Within r2SCAN+rVV10, 2H-MoTe2 (P63/mmc) doped on the Te site to N/(N + Te) = 6.25% (1.6×10²¹ cm⁻³) (bulk layered crystal, periodic array of neutral dopants, at the undoped r2SCAN+rVV10 lattice, site symmetry 3m) (remark: not checked against measurements) is found to have a mean nearest-neighbor distance of N of 1.988 Å, a displacement of N from the lattice site of 0.89 Å and a mean nearest-neighbor distance of the replaced atom in the undoped host of 2.722 Å.
Within r2SCAN, N-doped Si3Ge (P-4m2, 0.521% of Si sites substituted, 1.9×10²⁰ cm⁻³) (ordered alloy, periodic array of neutral dopants, site beside 4 Si, at the undoped r2SCAN lattice, site symmetry m) (remark: not checked against measurements) is found to have a mean nearest-neighbor distance of N of 2.175 Å, a shortest nearest-neighbor distance of N of 1.839 Å, a longest nearest-neighbor distance of N of 3.169 Å, a displacement of N from the lattice site of 0.61 Å, a magnetic moment per dopant of 1 μB and a mean nearest-neighbor distance of the replaced atom in the undoped host of 2.362 Å.